Simulation summary

* 4H-SnS2, substitutional aluminum on the tin site: r²SCAN+rVV10 with HSE06 band edges (−/0) level relative to the valence band maximum 0.75 eV, (−/0) level's depth below the conduction band minimum 1.40 eV
* LaSiBO5 stillwellite (P31, No. 144): DFT-r2SCAN ΔHf -3.25 eV atom⁻¹
* (0001) CdI2-type HfSe2 surface, outermost layer Se, subsurface Hf, from the bulk band edges: DFT-HSE06 ionisation energy 6.06 eV
* ErSF (P4/nmm, No. 129), neutral fluorine vacancy, F-rich chemical potentials: DFT-r2SCAN formation energy before relaxation 6.76 eV